Computed values

According to DFT-LDA, a (11-20) slab of KPbBi (space group P6$_{3}$mc) (9.3 Å thick film) (remark: doubtful) has a vacuum work function of 2.4 eV. According to MACE-MPA-0 (machine-learned potential), CdZn2STe2 (space group C222) has an incompressibility of 53 GPa. At the HSE06 hybrid DFT level, YLuH$_{2}$O$_{2}$S$_{2}$ (space group Pm) shows an average volume per atom of 15 Å³ per atom. According to HSE06 hybrid DFT, Lu4Te3S4 (space group C2/m) has a median photon energy hν for optical transitions of 5.321 eV. According to DFT (PBEsol), the (001) surface of Pb2PdCl6 (space group P21/c) (4.0 Å film) has a conduction band minimum below the vacuum level of 4.9 eV. At the DFT (PBEsol) level, the (010) surface of Ti4Ir3 (space group P-1) (11.5 Å film) shows a calculated band gap E$_{g}$ of 0.0 eV. At the HSE06 hybrid DFT level, CdGePAs (space group Cc) shows a ΔE$_{f}$ of -0.2 eV atom⁻¹. According to r2SCAN meta-GGA, Ta substituting for Sc (site 3 of 3) in Sc5ZrRu6 (space group C2/m) (1 in 10) has a ΔE$_{sub}$ of -0.7 eV. According to SevenNet-0 (machine-learned potential), Pu$_{2}$ZnPd$_{3}$ (space group R-3m) (remark: doubtful: it relaxed to a cell whose proportions differ from the given one's by over 8%) has an average volume per atom of 20 Å³ per atom. At the r²SCAN+D4 level, a neutral Ga vacancy (site 1 of 2) in Ga2AlN3 (space group Cc) (36-atom cell, from the pure elements) shows a formation energy E$_{f}$ of 7.7 eV. At the AM05 level, Ni$_{4}$AuSn (space group C2/m) shows a DOS within ~0.4 eV of E$_{F}$ of 1.277 states/eV per atom. According to HSE06 hybrid DFT, Co at the Si position (Co$_{Si}$) in wurtzite-derived beryllium silicon nitride (1 out of 8) (remark: doubtful: the cell isn't fully relaxed) has a ΔE$_{sub}$ of 6.0 eV. According to HSE06 hybrid DFT, MgScHf (space group P4/nmm) has a calculated band gap E$_{g}$ of 0.0 eV. At the WC level, ordered MgHf$_{0.25}$Zr$_{0.75}$RhGa (space group P-43m) shows a DOS within ~0.4 eV of E$_{F}$ of 0.446 states/eV per atom. According to r2SCAN meta-GGA, a (001) slab of TaRh$_{2}$ (space group Cmcm) (5.8 Å thick film) has a surface energy of 2.7 J/m2. At the N12 level, a (100) slab of RhAu$_{3}$Cu$_{4}$ (space group C2/m) (6.0 Å thick film) shows a calculated band gap E$_{g}$ of 0.0 eV. At the SCAN+rVV10 level, Cd$_{2}$MgZn$_{3}$O$_{6}$ (space group Cm) shows an average electron effective mass of 0.18 mₑ. At the HSE06 hybrid DFT level, a neutral Ti vacancy (V$_{Ti}$) (next to 6 Si, 2 Ti and 4 W) in W$_{2}$TiMoSi$_{4}$ (space group Pmm2) (periodic cell with 32 atoms) shows a DOS within ~0.4 eV of E$_{F}$ of 0.289 states/eV per atom. According to HSE12s, a (10-10) slab of Li$_{3}$LaAs$_{2}$ (space group P-3m1) (18.7 Å thick film) has an ionisation energy of 4.3 eV. According to DFT-LDA, Al substituting for Zn (next to 2 Ni and 7 Zn) in NiZn6 (space group Cmcm) (1 in 24) has a DOS within ~0.4 eV of E$_{F}$ of 0.267 states/eV per atom. At the SCAN+rVV10 level, a (010) slab of V$_{2}$Ti$_{2}$O$_{7}$ (space group P-1) (15.0 Å thick film) shows a largest on-site spin moment of 1.870 μ_B. According to HSE06 hybrid DFT, a (111) slab of MnIr$_{3}$ (space group Pm-3m) (4.4 Å thick film) has a DOS within ~0.2 eV of E$_{F}$ of 0.309 states/eV per atom, a DOS spin polarization near E$_{F}$ of 19.56 % and a largest on-site spin moment of 4.377 μ_B. At the DFT (PBEsol) level, a (100) slab of Ca$_{2}$NbN$_{3}$ (space group C2/c) (9.2 Å thick film) shows a surface energy of 1.3 J/m2. At the r2SCAN meta-GGA level, TaNiPdAu (space group F222) shows an average volume per atom of 15 Å³ per atom. At the HISS level, Fe$_{6}$Ga$_{2}$B (space group P-62m) shows a DOS within ~0.4 eV of E$_{F}$ of 0.191 states/eV per atom, a DOS spin polarization near E$_{F}$ of -36.78 % and a largest on-site spin moment of 2.961 μ_B. At the HISS level, a (010) slab of Ag$_{4}$SiSe$_{4}$ (space group Cm) (8.8 Å thick film) shows a calculated band gap E$_{g}$ of 1.1 eV. According to HSE06 hybrid DFT, Pb at the Ag position (Pb$_{Ag}$) in YAgAl$_{4}$Ge$_{2}$ (space group R-3m) (1 out of 4) has a ΔE$_{sub}$ of 2.5 eV. According to MACE-MPA-0 (machine-learned potential), Sc$_{6}$CuTe$_{2}$ (space group P-62m) has an average volume per atom of 22 Å³ per atom. According to HISS, a (11-20) slab of HfNbCS (space group P-6m2) (6.6 Å thick film) (remark: doubtful: it includes the strain energy of another functional's geometry) has a surface energy of 2.4 J/m2. According to WC, a neutral Ag vacancy (12-fold site) in ScAg8Zn4 (space group C2/m) (26-atom cell) has a DOS within ~0.4 eV of E$_{F}$ of 0.439 states/eV per atom. According to r2SCAN meta-GGA, Hf$_{4}$Ti$_{8}$BiSb$_{3}$ (space group Cm) has a DOS within ~0.4 eV of E$_{F}$ of 0.747 states/eV per atom and a ΔE$_{mix}$ vs. Cmcm HfTi$_{2}$Sb and Cmcm HfTi$_{2}$Bi of 1.956 meV atom⁻¹. At the r2SCAN meta-GGA level, Sc$_{4}$Ni$_{8}$Pt$_{8}$ZnAu$_{3}$ (space group Fmm2) shows an average nearest-neighbor distance around Zn (CN = 16) of 2.967 Å.